Computed values

## KPt2Ge5 in I4/mcm, tetragonal
DFT (r2SCAN) results
net magnetic moment: 0.00 μB/atom

## MgVO2 in Fd-3m, cubic, neutral vanadium vacancy, V-rich
r²SCAN+U results
formation energy: 0.88 eV

## cubic perovskite SrTaO3(111) surface in Pm-3m, cubic
r²SCAN+rVV10 results
work function: 2.87 eV

## CsHf12N15 in P-31m
DFT (r2SCAN) results
volume: 15.0 Å³/atom

## InTa7Mo2N10 in P-6m2, hexagonal
r²SCAN+rVV10 results
density: 12.89 g/cm³
energy above competing phases: 25 meV/atom
cohesive energy: 7.20 eV/atom
states at Fermi level: 0.06 per eV per atom

## PdPtInPb(010) surface in Cmcm, orthorhombic
DFT (r2SCAN) results
surface energy: 0.53 J/m2

## Ag23Hg(AsO4)7(SO4) in C2, monoclinic
DFT (r2SCAN) results
formation energy: -0.75 eV/atom

## zinc fluoroberyllate (ZnBeF4) in I4_1/a, tetragonal
DFT (r2SCAN) results
net magnetic moment: 0.00 μB/atom

## eta-AuSn4(010) surface in Ccce, orthorhombic
DFT (r2SCAN) results
surface energy: 0.42 J/m2

## PbHg5Cd12Se6S12 in Cm, monoclinic
r²SCAN+rVV10 results
formation energy: -0.58 eV/atom

## CsCo6Ge8 in P6/mmm, hexagonal
DFT (r2SCAN) results
bulk modulus: 56 GPa

## TlSbO3 in R-3, rhombohedral
hybrid DFT (HSE06) results
calculated least direct gap: 3.39 eV
calculated band gap with spin-orbit coupling: 3.21 eV

## Mg2Ir2Zn in I4/mmm, tetragonal
DFT (r2SCAN) results
bulk modulus: 102 GPa

## MoCoIr2 in Cmcm
DFT (r2SCAN) results
shear modulus: 151 GPa
Young's modulus: 389 GPa

## Co3Si7 in Im-3m
DFT (r2SCAN) results
net magnetic moment: 0.00 μB/atom

## Na2MgAl10O16F2 in P3m1, trigonal
DFT (r2SCAN) results
formation energy: -3.22 eV/atom

## KPd2GaSe4 in P4/nmm, tetragonal
hybrid DFT (HSE06) results
calculated band gap: 1.10 eV

## ε1-Cu3Ge in Pmmn
DFT (r2SCAN) results
density: 8.84 g/cm³
energy above competing phases: 15 meV/atom
cohesive energy: 3.88 eV/atom
states at Fermi level: 0.26 per eV per atom

## RbLiSe in P4/nmm, tetragonal, carriers: holes
hybrid DFT (HSE06) results
least vertical distance from the holes' band to the next, near its edge, in HSE06: 0.15 eV

## BiNi2TaRe2O14 in P3, trigonal
r²SCAN+U+rVV10 results
density: 6.73 g/cm³
energy above competing phases: 103 meV/atom

## Y2Cd5O8 in Immm
hybrid DFT (HSE06) results
calculated least direct gap: 1.72 eV

## Sc3RuBr4 in Pnma, orthorhombic
r²SCAN+rVV10 results
calculated band gap: 0.00 eV

## CsRb2Mg2Cl7 in I4/mmm, tetragonal
r²SCAN+rVV10 results
formation energy: -2.32 eV/atom

## NiZnP(100) surface in P4/nmm, tetragonal, no spin
DFT (r2SCAN) results
work function: 4.80 eV

## GdBi15Te16Se16 in P1, (001) surface
r²SCAN+rVV10 results
surface energy: 0.39 J/m2

## Na4BaTi2Si10B2O30 in P-1, (100) surface
band alignment in G0W0 (on r²SCAN's bands) results
ionisation energy by G0W0 at the most stable face: 8.64 eV
electron affinity by G0W0: 2.00 eV

## LaDyGe in I4/mmm, tetragonal
DFT (r2SCAN) results
formation energy: -0.78 eV/atom

## NaNi30Zn20InGe4 in C2/m, monoclinic
DFT (r2SCAN) results
formation energy: -0.18 eV/atom

## RbMnZnAs2 in I-4m2
a learned potential, on a structure that the potential relaxed and DFT didn't results
volume by a learned potential, on a structure that it relaxed and DFT didn't: 24.03 Å³ per atom
formation energy by a learned potential, on a structure that it relaxed and DFT didn't: -0.472 eV per atom
energy above rivals by a learned potential, on a structure that it relaxed and DFT didn't: -9 meV per atom

## Nb5IrB4 in Pmmn
DFT (r2SCAN) results
density: 9.40 g/cm³
energy above competing phases: 71 meV/atom
cohesive energy: 7.13 eV/atom
states at Fermi level: 0.48 per eV per atom

## tellurium disulfide (TeS2) in P-3, trigonal
r²SCAN+rVV10 results
net magnetic moment: 0.00 μB/atom

## HfZr2C2 in C2/c, monoclinic
DFT (r2SCAN) results
shear modulus: 116 GPa
Young's modulus: 284 GPa